{"formula": "C7H7ClO4", "sg": "P-1", "case": "under 1 GPa pressure", "xc": "OFR2", "remark": "doubtful", "conduction-band effective mass [m_0]": 6.43}
{"formula": "ordered Ga0.875Al0.125Te0.25Se0.75", "sg": "P3m1", "case": "under uniaxial strain of +1% in the [1-100] direction", "xc": "r2SCAN+D3(BJ)", "conduction-band effective mass [m_0]": 0.43}
{"formula": "AsCsNaRb", "sg": "P63mc", "case": "under 1 GPa pressure", "xc": "LDA", "remark": "doubtful: the gap is so narrow that the bands may be inverted", "conduction-band effective mass [m_0]": 0.11}
{"formula": "hexagonal La2O3", "sg": "P-3m1", "xc": "WC", "remark": "doubtful", "conduction-band effective mass [m_0]": 1.37}
{"formula": "ordered Ag2CdSi0.5Ge0.5S4", "sg": "Pm", "case": "+2% (001) biaxial strain, out-of-plane dimension fixed", "xc": "r²SCAN", "conduction-band effective mass [m_0]": 0.19}
{"formula": "Sr2MoCdO6", "sg": "Fm-3m", "case": "on the lattice of Sr2UCdO6", "xc": "HSE06", "conduction-band effective mass [m_0]": 1.85}
{"formula": "As4Sn3", "sg": "P-43m", "xc": "PBEsol+D3", "conduction-band effective mass [m_0]": 0.25}
{"formula": "AgH4NSe4W", "sg": "I-4", "case": "in the unit cell of AgH4WNS4", "xc": "rev-vdW-DF2", "conduction-band effective mass [m_0]": 2.46}
{"formula": "CaMgMo2N6", "sg": "P1", "case": "+2% (010) biaxial strain, out-of-plane dimension fixed", "xc": "SCAN", "conduction-band effective mass [m_0]": 0.88}
{"formula": "barium lithium orthosilicate", "sg": "I-42m", "xc": "r²SCAN", "conduction-band effective mass [m_0]": 0.52}
{"formula": "Mg3ZnSeS2Te", "sg": "Fmm2", "xc": "PBEsol", "conduction-band effective mass [m_0]": 0.19}
{"formula": "ordered Zr0.75Ti0.25O2", "sg": "P-43m", "xc": "LAK", "remark": "doubtful", "conduction-band effective mass [m_0]": 3.00}
{"formula": "N6Zn", "sg": "C2", "xc": "PBEsol", "remark": "doubtful", "conduction-band effective mass [m_0]": 1.35}
{"formula": "21H-SiC", "sg": "P3m1", "case": "+1% biaxial strain in the (0001) plane", "measured": "unstrained SiC (phase not stated): electron mass = 0.6 m_e", "xc": "GFN1-xTB (tight binding)", "conduction-band effective mass [m_0]": 0.70}
{"formula": "Bi2Ge2S5", "case": "ultrathin sheet", "xc": "LDA", "conduction-band effective mass [m_0]": 0.15}
{"formula": "C8H7NO2", "sg": "P21", "xc": "LDA", "conduction-band effective mass [m_0]": 4.20}